DFT results

compound  symmetry  case  method  remark  ΔE_sub [eV]
magnesium carbodiimide (MgCN2)  R-3m  Pt substitutional on Mg, 1/16 substitution  PET-OMat-S (machine-learned potential)  -  5.3
chalcopyrite zinc germanium diphosphide  I-42d  Cu substitutional on Zn, 1/10 substitution  DFT (r2SCAN)  -  1.0
B6PAs3Sb2  P3m1  Bi substitutional on As (site 1 of 3), 1/12 substitution  PBEsol+D3(BJ)  doubtful: it includes the strain energy of another functional's geometry  2.0
germanium disulphide (GeS2)  P4_2/nmc  Sn substitutional on S, 1/16 substitution  rev-vdW-DF2  -  1.0